{"compound": "intermetallic NbVAl6", "space_group": "P4/mmm, tetragonal", "system": "neutral vacant Al site (next to 8 Al, 2 Nb and 2 V), 32-atom cell", "method": "PBEsol+DMFT", "largest screened d-shell local moment in the paramagnetic phase [μ_B]": 0.482, "largest instantaneous d-electron local moment [μ_B]": 1.936}
{"compound": "CrW2MoTa2N6", "space_group": "C2/m, monoclinic", "method": "PBEsol+DMFT", "largest screened d-shell local moment in the paramagnetic phase [μ_B]": 0.535, "largest instantaneous d-electron local moment [μ_B]": 1.848, "quasiparticle mass enhancement factor m*/mb": 1.254}
{"compound": "tantalum iron phosphide Ta4FeP", "space_group": "P4/mcc, tetragonal", "system": "Pt incorporated on the Fe sublattice, 1 in 4", "method": "PBEsol+DMFT", "largest screened d-shell local moment in the paramagnetic phase [μ_B]": 0.213, "largest instantaneous d-electron local moment [μ_B]": 1.740}
{"compound": "cadmium vanadium oxide CdVO3", "space_group": "Pnma, orthorhombic", "system": "(100) face, 7.1 Å film", "method": "PBEsol+DMFT", "largest screened d-shell local moment in the paramagnetic phase [μ_B]": 0.985, "largest instantaneous d-electron local moment [μ_B]": 1.575}
{"compound": "scandium iron silicide Sc2FeSi2", "space_group": "C2/m, monoclinic", "system": "(010) face, 3.9 Å film", "method": "PBEsol+DMFT", "largest screened d-shell local moment in the paramagnetic phase [μ_B]": 0.512, "largest instantaneous d-electron local moment [μ_B]": 1.810, "quasiparticle mass enhancement factor m*/mb": 1.250}
{"compound": "Ti5Ge3O", "space_group": "P6_3/mcm, hexagonal", "method": "PBEsol+DMFT", "largest screened d-shell local moment in the paramagnetic phase [μ_B]": 0.148, "largest instantaneous d-electron local moment [μ_B]": 1.644}
{"compound": "manganese iron silicide Mn2FeSi", "space_group": "I4/mmm, tetragonal", "system": "neutral vacant Mn site (next to 4 Fe and 4 Mn), 32-atom cell", "method": "PBEsol+DMFT", "largest screened d-shell local moment in the paramagnetic phase [μ_B]": 3.238, "largest instantaneous d-electron local moment [μ_B]": 3.465}
{"compound": "intermetallic Hf3TaMn4", "space_group": "P4/mmm, tetragonal", "system": "Bi incorporated on the Ta sublattice, 1 in 4", "method": "PBEsol+DMFT", "largest screened d-shell local moment in the paramagnetic phase [μ_B]": 0.623, "largest instantaneous d-electron local moment [μ_B]": 1.994}
{"compound": "MoNiAu2", "space_group": "P4mm", "method": "PBEsol+DMFT", "largest screened d-shell local moment in the paramagnetic phase [μ_B]": 0.202, "largest instantaneous d-electron local moment [μ_B]": 1.807, "quasiparticle mass enhancement factor m*/mb": 1.237}
{"compound": "TbTiSi", "space_group": "P4/nmm", "system": "(100) surface, 4.0 Å film", "method": "PBEsol+DMFT", "largest screened d-shell local moment in the paramagnetic phase [μ_B]": 0.593, "largest instantaneous d-electron local moment [μ_B]": 1.730, "quasiparticle mass enhancement factor m*/mb": 1.347}
{"compound": "rock-salt chromium nitride", "system": "Zn incorporated on the Cr sublattice, 1 in 16", "method": "PBEsol+DMFT", "remark": "not the ground state", "largest screened d-shell local moment in the paramagnetic phase [μ_B]": 2.734, "largest instantaneous d-electron local moment [μ_B]": 2.971}
{"compound": "vanadium tungsten silicide V2WSi6", "space_group": "C222, orthorhombic", "method": "PBEsol+DMFT", "largest screened d-shell local moment in the paramagnetic phase [μ_B]": 0.231, "largest instantaneous d-electron local moment [μ_B]": 1.828, "quasiparticle mass enhancement factor m*/mb": 1.190}
{"compound": "ilmenite-type calcium stannate", "system": "Ti incorporated on the Sn sublattice, 1 in 8", "method": "PBEsol+DMFT", "largest screened d-shell local moment in the paramagnetic phase [μ_B]": 0.013, "largest instantaneous d-electron local moment [μ_B]": 1.146}
{"compound": "manganese(II) nitride (Mn3N2)", "space_group": "R-3c, rhombohedral", "system": "(0001) face, 9.1 Å film", "method": "PBEsol+DMFT", "largest screened d-shell local moment in the paramagnetic phase [μ_B]": 4.033, "largest instantaneous d-electron local moment [μ_B]": 4.168}
{"compound": "barium iron tantalate (Ba2FeTaO6)", "space_group": "Fm-3m, cubic", "system": "neutral vacant Fe site, 40-atom cell", "method": "PBEsol+DMFT", "remark": "not the ground state", "largest screened d-shell local moment in the paramagnetic phase [μ_B]": 4.064, "largest instantaneous d-electron local moment [μ_B]": 4.184}
{"compound": "CZTS (Cu2ZnSnS4)", "space_group": "I-4, tetragonal", "system": "Ni incorporated on the Sn sublattice, 1 in 5", "method": "PBEsol+DMFT", "largest screened d-shell local moment in the paramagnetic phase [μ_B]": 0.383, "largest instantaneous d-electron local moment [μ_B]": 1.016}
{"compound": "intermetallic Fe2CoPt2Ni3", "space_group": "P4mm, tetragonal", "method": "PBEsol+DMFT", "largest screened d-shell local moment in the paramagnetic phase [μ_B]": 2.659, "largest instantaneous d-electron local moment [μ_B]": 2.851}
{"compound": "niobium dioxide (NbO2)", "space_group": "P-1, triclinic", "system": "(100) face, 8.3 Å film", "method": "PBEsol+DMFT", "largest screened d-shell local moment in the paramagnetic phase [μ_B]": 0.241, "largest instantaneous d-electron local moment [μ_B]": 1.454, "quasiparticle mass enhancement factor m*/mb": 1.210}
{"compound": "intermetallic Ti2Mn4Al3", "space_group": "P-3m1, trigonal", "method": "PBEsol+DMFT", "largest screened d-shell local moment in the paramagnetic phase [μ_B]": 1.222, "largest instantaneous d-electron local moment [μ_B]": 2.233}
{"compound": "intermetallic TiFePt2", "space_group": "P4/mmm, tetragonal", "system": "Ni incorporated on the Fe sublattice, 1 in 8", "method": "PBEsol+DMFT", "largest screened d-shell local moment in the paramagnetic phase [μ_B]": 1.842, "largest instantaneous d-electron local moment [μ_B]": 2.364}
{"compound": "Mg2Rh2Si", "space_group": "P4/mbm", "method": "PBEsol+DMFT", "largest screened d-shell local moment in the paramagnetic phase [μ_B]": 0.020, "largest instantaneous d-electron local moment [μ_B]": 1.047, "quasiparticle mass enhancement factor m*/mb": 1.049}
{"compound": "CaTiF6", "space_group": "C2/m", "system": "Y substituting for Ca, 1 in 4", "method": "PBEsol+DMFT", "remark": "doubtful: the run may have ended in a false, metastable or unconverged electronic or spin state", "largest screened d-shell local moment in the paramagnetic phase [μ_B]": 0.000, "largest instantaneous d-electron local moment [μ_B]": 0.896}
{"compound": "V7ZrC4S4", "space_group": "C2/m, monoclinic", "system": "close pair", "method": "PBEsol+DMFT", "largest screened d-shell local moment in the paramagnetic phase [μ_B]": 0.309, "largest instantaneous d-electron local moment [μ_B]": 1.832}
{"compound": "intermetallic PtNi3 (10-10)", "space_group": "R-3m, rhombohedral", "system": "4.5 Å film", "method": "PBEsol+DMFT", "largest screened d-shell local moment in the paramagnetic phase [μ_B]": 0.823, "largest instantaneous d-electron local moment [μ_B]": 1.060, "quasiparticle mass enhancement factor m*/mb": 3.657}